Calculated properties

compound	space group	theory	remark	RPBE energy of H2S fragments coadsorbed on neighboring sites [eV]
VCo2Ni(0001) slab	R-3m	RPBE	on the VCo3 side of (0001), next to Co and V	-1.72
L12 Cu3Au(111) slab	-	RPBE	on (111), S next to Cu, H to Au and Cu	0.00